Computed values

| Compound | Symmetry | Case | Method | Remark | Result |
|---|---|---|---|---|---|
| amorphous In-Ga-Zn oxide (In:Ga:Zn = 1:4:1) | - | O atom (bonded to 1 Ga and 2 Zn at 1.81 to 1.98 Å), defect-free, quenched sample 5 | HSE06 on r2SCAN geometries | such values missed their lab check; a learned potential made the glass; the sign means little, as η is near 1 | quadrupole coupling C_Q of ¹⁷O -5.01 MHz |
| MgF$_{2}$(110) | - | reaction Mg(CH3COO)2* → Mg vacancy + Mg(CH3COO)2(g) at a top Mg atom (originally bonded to 5 F), 1.58 nm² surface cell | ωB97M-V//r2SCAN+rVV10 | not checked against measurements; a state may be metastable | desorption energy of the etch product 5.53 eV |
| Ga interstitial in a-HfO$_{2}$ | - | total charge +3, sample mean over the set of cells | r2SCAN | a learned potential made the glass | Bader charge of Ga (at the start of migration) 1.96 e; net spin moment (at the start of migration) 0.0 μB; distance from Ga to its nearest atom (at the start of migration) 1.85 Å; strain energy of the glass (at the start of migration) 4.47 eV |
| interfacial Ti in the Ir(111)/Al$_{2}$O$_{3}$(0001) coincidence interface (alpha polymorph of Al$_{2}$O$_{3}$, Al-terminated) | - | area per solute 0.77 nm², supercell with 3:1 surface cells, rotation angle 30°, in-plane strains in Al$_{2}$O$_{3}$ of -1.1% and -1.1% | RPBE | not checked against measurements; an idealized interface, with no sites tried inside the Al2O3; the cell's two interfaces act on each other across the thin layer | segregation energy from a substitutional site in bulk Ir (negative if bound) (most stable site) -0.52 eV |
| Mn-substituted wurtzite ZnO (16.7% cation-site substitution) | - | fully relaxed, one Zn$_{40}$Mn$_{8}$O$_{48}$ SQS, uniform switching through the layered hexagonal (P6_3/mmc) structure | HSE06 on r2SCAN+rVV10 geometries | a structure has almost no gap, so the k-mesh may be too coarse; an electronic state is unsure | calculated band gap (at the transition state) 0.91 eV |
| the reaction Al(CH3CH(CH2)CH3)3(g) + Ru(chd)(CO)3(g) → RuAl(s) + chd(g) + 3 CH3C(CH2)CH3(g) + 3 CO(g) + 3/2 H2(g) | - | chd: 1,3-cyclohexadiene | r2SCAN+rVV10//rev-vdW-DF2 | this method missed its lab check, putting depositions too far uphill | electronic reaction energy 3.96 eV; reaction free energy with each gas at 1 bar (200 °C) -1.21 eV; reaction free energy with each gas at 1 bar (300 °C) -2.15 eV; reaction free energy with each gas at 1 bar (400 °C) -3.09 eV |
| TaC | #225 | vacancy-mediated Fe diffusion, substitutional on the C site, paired with a C vacancy, chemical potentials limited by the elemental phases or spontaneous vacancy formation, competing compounds neglected | RPBE on r2SCAN geometries | the same calculation in r2SCAN missed its lab check; diffusion in real samples may be far faster | activation energy of diffusion with equilibrium vacancies (Ta-rich) 2.05 eV; activation energy of diffusion with equilibrium vacancies (C-rich) 2.46 eV |
| (10$\bar{1}$0)-oriented GaN with one Ga–NH$_{2}$ bond per surface Ga and one N–H bond per surface N | - | etch step *NH + HBr(g) → Br (held as an anion, near the surface but with no covalent bond to it) + *NH-H (HBr splitting its H-Br bond), 0.99 nm² surface cell | r2SCAN+rVV10 | the saddle covers only a later part of the step; the saddle may be that of another motion; charges from the smooth valence density | Bader charge of the reacting Ga atom at the transition state 1.62 e; Bader charge of the reacting N atom at the transition state -1.58 e; Bader charge of the reacting Br atom at the transition state -0.70 e; Bader charge of the reacting H atom at the transition state 0.47 e |
| aluminum- and tantalum-codoped HfO$_{2}$, space group Pbcn (No. 60), cation-site fractions 6.25% Al and 6.25% Ta | - | coherent with the (001) plane of the polar phase at 0% biaxial strain, in its own most stable orientation, one SQS supercell (Hf$_{28}$Al$_{2}$Ta$_{2}$O$_{64}$) | r2SCAN+rVV10 | not checked against measurements | shortest edge of the pseudocubic cell 4.979 Å; middle edge of the pseudocubic cell 5.233 Å; longest edge of the pseudocubic cell 5.567 Å |
| Hf$_{2}$Si$_{2}$O$_{5}$N$_{2}$ in the amorphous state | - | one H2 molecule, at one cell's bottleneck, in a ring of 1 Hf, 5 Si, 4 N and 2 O atoms, centred 1.98 Å from the nearest atom of the undisturbed glass, closest contact H to O 2.15 Å | PBE0-D3(BJ) on r2SCAN+rVV10 geometries | not checked against measurements; a learned potential made the glass | barrier to permeation (highest point of the easiest path through the glass, relative to the free gas) 0.80 eV; barrier to diffusion (highest point of the easiest path through the glass, relative to the lowest site) 0.85 eV |
| HCOO adsorbate on the Ir(211) slab with a pre-existing adlayer of 1.6 Cp rings/nm² | - | surface cell area 1.82 nm² | rev-vdW-DF2 | this method missed its lab check on clean surfaces; the clean surface's cell may differ in width | change in adsorption energy from the clean surface (positive if weaker) 0.03 eV |
| bare Pd(111) | - | ordered monolayer of the carboxylic acid C11H5F17O2 (R-COOH → RCOO* + ½ H2, R = 1H,1H,2H,2H-perfluorodecyl) | BEEF-vdW on rev-vdW-DF2 geometries | not checked against measurements; r2SCAN+rVV10's magnetism here may be an artefact; a small difference, which magnifies errors; at one density or more, without spin, though the layer may be magnetic | reaction energy per added molecule (on going from 2.54 to 3.05 per nm², negative if favourable) -1.2 eV |
| reaction Si2H6* → SiH3SiH2* + H* on Si-terminated MnP-type RhSi(011) (axes b < a < c) precovered with 4.4 CH2CHCH2 per nm² | - | surface cell area 1.58 nm² | optB88-vdW//rev-vdW-DF2 | not checked against measurements; an adsorbed state may be short-lived; the layer rearranges into a higher form than its reference, and a lower one may exist | reaction energy (each species adsorbed separately) -0.66 eV |
| the aqueous cleavage of the Ge-Ge bond of Ge(OH)3-GeH3 (a cluster model of germanium) by OH⁻ with N(CH3)4⁺ | - | 3 further explicit waters, etchant at 1 mol/L, its parts already together, associative path | B3LYP-D4/C-PCM | this method missed its lab check; ωB97M-V's barriers for Ge and SiGe are far above those from measured etch rates | Gibbs energy rise at 25 °C (between the two points that set ωB97M-V's barrier) 77.6 kJ/mol |
| monoclinic HfO$_{2}$ | - | Ba atom occupying a Hf lattice site paired with the H interstitial, M$_{tot}$ = 1 μ_B at q = -2, M$_{tot}$ = 0 μ_B at q = -3 | HISS | one charge is never the lowest (negative U); such values missed their lab check | relaxation energy (charge -2, from the geometry of charge -3) 1.68 eV; relaxation energy (charge -3, from the geometry of charge -2) 2.30 eV |
| In-Zn-O in the amorphous phase (In:Zn at. ratio 5:1) | - | O atom (bonded to 3 In; 2.75 Å from the defect) at interstitial H (charge -1; as a hydroxyl; nearest metals Zn at 2.6 Å, In at 2.6 Å, In at 2.7 Å, In at 2.8 Å and In at 2.8 Å) | LAK on r2SCAN geometries | such values missed their lab check; a learned potential made the glass; it may ionize in a larger cell; metals trap two of the electrons, and in HSE06 such forms are almost never as stable as charge +1; includes a lasting rearrangement of the glass | quadrupole coupling C_Q of ¹⁷O 3.84 MHz |
| thermal ALD of Pt on Pt(111) from PtF6, then Al(CH3)3 | - | doses: 10 Pa for 2 s then 100 Pa for 10 s, with 5 s purges | a mean-field microkinetic model on rev-vdW-DF2 (worse than guessing on published processes) | this model missed its lab check; saturation is unsure, as dense layers rebuild the surface; no growth of Pt, with solid C favoured; that may be false, as this functional puts deposition too far uphill | net Pt growth per cycle (100 °C) 0.00 atoms/nm²; net Pt growth per cycle (200 °C) 0.00 atoms/nm²; net Pt growth per cycle (300 °C) 0.00 atoms/nm²; net Pt growth per cycle (400 °C) 0.00 atoms/nm² |
| product complex of the gas-phase ligand exchange Ta((CH3)3CN)(N(CH3)2)3 + Al(CH3)2Cl → Ta((CH3)3CN)(N(CH3)2)2Cl + Al(N(CH3)2)(CH3)2 | - | spin singlet | ωB97X-D3(BJ) | - | Ta-N distance (bond that the reaction breaks) 2.25 Å; Ta-N Mayer bond order (bond that the reaction breaks) 0.54; Al-Cl distance (bond that the reaction breaks) 4.82 Å; Al-Cl Mayer bond order (bond that the reaction breaks) 0.00; Ta-Cl distance (bond that the reaction forms) 2.40 Å; Ta-Cl Mayer bond order (bond that the reaction forms) 0.96 |
| non-crystalline In–Ga–Zn oxide with [In]:[Ga]:[Zn] = 2:1:2 | - | In atom (bonded to 5 O at 2.06 to 2.35 Å), pristine structure from quench run 5 | r2SCAN | such values missed their lab check, which had only other elements; a learned potential made the glass | quadrupole coupling C_Q of ¹¹⁵In -226 MHz; field-gradient asymmetry η 0.19 |
| bare Ag(111) surface | - | ordered monolayer of the sulfonic acid C4H10O3S (R-SO3H → RSO3* + ½ H2, R = butyl), molecular coverage 4.63 nm⁻², 1 per periodic cell | BEEF-vdW on rev-vdW-DF2 geometries | not checked against measurements | reaction energy per molecule (from the uncoated surface and the gas, negative if favourable) -0.73 eV; work function of the uncoated surface 4.64 eV |
| bare AlN(10-10) | - | surface Al atom (bonded to 3 N, and to N of the adsorbate; level with the adsorbate-free surface's top heavy atom) beside intact adsorbed Hf(NEtMe)4, coverage 0.59 per nm² | HSE06 ΔSCF on r2SCAN+rVV10 geometries | its lab check passed, but had no case like this; partly dissociated, with a bond stretched by over 18%; its calibration, in a metal, may not carry over; at best metastable, as a reacted form is lower | core-level Al 2p3/2 binding energy (from the vacuum level of the adsorbate-free surface, calibrated to one measured line) 77.93 eV |
| H-passivated Si(100)-2×1 (one H on every dimer atom) after an uptake of 3.4 HCl/nm² | - | recoil ejection of H from the surface, H atom 2.10 Å below the topmost atom, with 1 H-Si bond to the surface, 3.711 eV recoil along the outward surface normal, 1.18 nm² cell, 0 K, single trajectory | r2SCAN molecular dynamics | - | kinetic energy of the H along the normal (at 2.14 fs) 2.59 eV; kinetic energy of the H along the normal (at 4.96 fs) 1.14 eV; kinetic energy of the H along the normal (at 9.23 fs) 0.49 eV; kinetic energy of the H along the normal (at 15.25 fs) 0.25 eV; kinetic energy of the H along the normal (at 22.88 fs) 0.16 eV; kinetic energy of the H along the normal (at 33.13 fs) 0.12 eV |
| amorphous In-Ga-Zn oxide (In:Ga:Zn = 2:3:1) | - | In atom (bonded to 6 O; 3.72 Å from the defect) at an O vacancy (charge 0; the missing O was bonded to 2 In and 2 Ga; nearest metals Ga at 1.7 Å, In at 1.9 Å, Ga at 2.6 Å, In at 2.7 Å and Ga at 3.6 Å) | LAK on r2SCAN geometries | such values missed their lab check, which had only other elements; a learned potential made the glass | quadrupole coupling C_Q of ¹¹⁵In -297 MHz |
| amorphous Ga-Zn oxide (Ga:Zn = 5:1) | - | O atom (bonded to 1 Ga and 2 Zn; to 2 Ga and 2 Zn without the defect; 3.21 Å from the defect) at interstitial H (charge +1; as a hydroxyl; nearest metals Ga at 2.3 Å, Ga at 2.5 Å, Zn at 2.6 Å, Ga at 2.6 Å and Zn at 3.1 Å) | LAK on r2SCAN geometries | such values missed their lab check; a learned potential made the glass | quadrupole coupling C_Q of ¹⁷O 4.63 MHz |
| In-Ga-O in the amorphous phase (In:Ga at. ratio 3:1) | - | O atom (bonded to 3 In and 2 Ga at 2.00 to 2.59 Å), pristine structure from quench run 7 | r2SCAN | such values missed their lab check; a learned potential made the glass | quadrupole coupling C_Q of ¹⁷O 2.30 MHz; field-gradient asymmetry η 0.74 |
| polar o-phase (Pca21) Hf$_{0.5}$Zr$_{0.5}$O$_{2}$(001) with RuAl(110) top and bottom contacts shorted together | - | 8 cation planes thick, ordered alloy, CsCl-type RuAl strained to fit the film, abrupt single-domain model, polarization counted from cubic fluorite, with 1 O added for each outermost cation at its top interface, polarized away from the top interface | PBEsol on r2SCAN+rVV10 geometries | the same calculation in HSE06 missed its lab check; an electrode reconstructed | electron barrier (interface that the polarization points away from) 1.43 eV; electron barrier (interface that the polarization points toward) 1.50 eV; hole barrier (interface that the polarization points away from) 2.62 eV; hole barrier (interface that the polarization points toward) 2.55 eV |
| isolated Rh atom adsorbed on the basal plane of single-layer 1T-PtSe$_{2}$ | - | - | r2SCAN+rVV10 | this method missed its lab check on barriers | hopping diffusion barrier in the easiest direction 0.549 eV |
| ferroelectric o-phase (Pca21) Hf$_{0.5}$Zr$_{0.5}$O$_{2}$ (001) layer between two grounded W-terminated WN (0001) contacts | - | ferroelectric: ordered alloy, 8 cation layers, single domain, electrodes: NiAs-type WN strained to the ferroelectric, interfaces: abrupt, polarization reference: cubic fluorite | self-consistent HSE06 on r2SCAN+rVV10 geometries | not checked against measurements; the electrode is strained by up to 7.2%; sensitive to spin; a hybrid is unreliable in the metal | out-of-plane electric field in the film (negative if it opposes the polarization) 1.2 MV/cm |
| Ga-Zn-O in the amorphous phase (Ga:Zn at. ratio 1:2) | - | Ga atom (bonded to 4 O; 3.57 Å from the defect) at interstitial H (charge -1; as a hydroxyl; nearest metals Zn at 2.3 Å, Zn at 2.4 Å, Zn at 2.4 Å, Zn at 2.7 Å and Ga at 2.9 Å) | r2SCAN | not checked against measurements; a learned potential made the glass; it may ionize in a larger cell; metals trap two of the electrons, and in HSE06 such forms are almost never as stable as charge +1; includes a lasting rearrangement of the glass; without the cell's charged background, about 0.2 eV higher per unit of positive charge; with the core hole its sign may differ | initial-state Ga 1s binding-energy shift (relative to its element's mean in the defect-free film) 0.10 eV; initial-state Ga 1s binding-energy shift (relative to the same atom without the defect) 0.09 eV |
| Co at the coincidence interface of Cu(111) with Al-terminated wurtzite AlN(0001) | - | one solute atom per 0.72 nm², matched at 13:9 surface cells, rotated by 13.9°, AlN strained by -2.2% and -2.2% | r2SCAN | not checked against measurements; an idealized interface, with no sites tried inside the AlN | segregation energy from a substitutional site in bulk Cu (negative if bound) (most stable site) -0.02 eV |
| V_S carrying 2 extra H atoms near the amorphous HfO$_{2}$/single-layer MoS$_{2}$ interface | - | 1L-MoS$_{2}$ side of interface 1, defect-interface separation 1.5 Å | r2SCAN+rVV10 | one site in one model; one charge is only metastable; its depth differs with its charge; the same calculation in HSE06 missed its lab check | transition level above valence band of monolayer MoS2 (0/-1) 2.09 eV; transition level above valence band of monolayer MoS2 (-1/-2) 2.25 eV |
| Be-doped InAlP$_{2}$ (P-4m2, 3.12% of Al sites substituted, 3.4×10²⁰ cm⁻³) | - | non-SOC calculation, ordered alloy host at its undoped r2SCAN lattice constants, periodic neutral impurity array | r2SCAN | not checked against measurements | shift of the valence band edge on doping (aligned at the host's cores) 0.047 eV; spectral weight kept by the valence band edge 98 %; share of the valence band edge on Be 0.3 %; shift of the conduction band edge on doping (aligned at the host's cores) 0.033 eV; spectral weight kept by the conduction band edge 100 %; share of the conduction band edge on Be 0.2 % |